Simulation summary

NbRu3 (I4/mmm) was studied in PET-MAD-S 1.6 (machine-learned potential), where its E_form equals -0.1 eV per atom.
ordered SnSSe0.5Te0.5 (Cm) was studied in r2SCAN+rVV10, where its E_form equals -0.4 eV per atom.